Simulation summary

Task: estimate the HSE result for orthorhombic TlAlPAs [Pmm2, orthorhombic] (at the lattice parameters of InAlPAs).
Answer: computed direct band gap 1.047 eV

Q: What does HSE give for tetragonal YSc2N3 [P4/mmm, tetragonal] (+0.75% (100) biaxial strain)?
A: The computed direct band gap is 0.890 eV.

Task: estimate the GW (G0W0 from PBE) result for orthorhombic ordered In0.5Al0.5P0.5Sb0.5 [Pmm2, orthorhombic] (uniaxially strained by +2.4% along [001]).
Answer: computed direct band gap 0.579 eV

Task: estimate the HSE06@PBE result for B2 CsBr (3 GPa).
Answer: computed direct band gap 5.850 eV
When CsBr (CsCl type, Pm-3m) at ambient pressure is measured, the band gap is 7.3 eV (mostly low-temperature values).

Task: estimate the r²SCAN result for monoclinic KLaSiS4 [P2_1/m, monoclinic] (under uniaxial strain of -1.5% in the [100] direction, other dimensions fixed).
Answer: computed direct band gap 3.162 eV

Q: What does HSEsol give for an ultrathin sheet of GeSc2SeTe3 (-0.5% in-plane biaxial strain)?
A: The computed direct band gap is 1.041 eV.

Q: What does PW91 give for cubic Pb2TiSnO6 [Fm-3m, cubic] (uniaxially strained by +3% along [001])?
A: The computed direct band gap is 2.285 eV.

Q: What does r²SCAN give for trigonal ordered Hg0.5Cd0.5Se [P3m1, trigonal] (remark: doubtful: the gap is so narrow that the bands may be crossed or inverted)?
A: The computed direct band gap is 0.091 eV.

Q: What does PBE0 give for GaSb?
A: The computed direct band gap is 1.449 eV.
In experiments on it, the band gap is 0.73 eV (zinc blende, 300 K, direct).

Task: estimate the mBJ result for rhombohedral ordered Cs0.5Na0.5O4I [R-3m, rhombohedral].
Answer: computed direct band gap 4.970 eV

Q: What does PBE0 give for SnSi9 [I-4m2] (-1% uniaxial strain along [001])?
A: The computed direct band gap is 1.444 eV.

Task: estimate the r²SCAN result for YSc4N5 [I4/m] (+1% biaxial strain in the (110) plane).
Answer: computed direct band gap 1.068 eV

Q: What does GGA-PBEsol give for trigonal ordered Hg0.25Zn0.75S [P3m1, trigonal] (+0.75% (0001) biaxial strain)?
A: The computed direct band gap is 0.677 eV.

Q: What does HSEsol give for an ultrathin sheet of InScTe3?
A: The computed direct band gap is 1.700 eV.

Task: estimate the HSE03 result for tetragonal SrPbTi2O6 [I4mm, tetragonal] (uniaxially strained by -0.75% along [001]).
Answer: computed direct band gap 3.231 eV

Task: estimate the LDA result for orthorhombic CuAlAsBr [I2_12_12_1, orthorhombic] (-0.8% (001) biaxial strain).
Answer: computed direct band gap 1.053 eV